At the PBEsol on HSE06 geometries level, the complex formed by a Ca atom occupying an Al lattice site and a H interstitial in wurtzite AlN (charge -1, spin 1/2, about Cs symmetry, nucleus: Al with 4 N at 1.82 to 1.91 Å, 3.91 Å from the atom with the most spin, mean of 2 alike) (remark: this charge is never the stable one) shows a quadrupole coupling eQVzz/h of ²⁷Al of -4.06 MHz and a net spin on the atom (in its Voronoi cell) of 0.016 electrons.